Calculations on a shorted capacitor of wurtzite Al0.67Sc0.33N (0001) between Ti-ended TiN(111) electrodes (8 cation planes thick, ordered alloy with zigzag chains of the rarer cation, rock-salt TiN strained to fit the film, single domain, with 1/3 F added for each outermost cation at its top interface) with RPBE on r2SCAN+rVV10 geometries (remark: not checked against measurements; the electrode is strained by up to 5.6%; an interface reacted; a band edge is near the Fermi level in r2SCAN+rVV10, so carriers may spill into the film) yield a difference in average electron barrier height of the two interfaces (polarization up minus down) of -0.10 eV.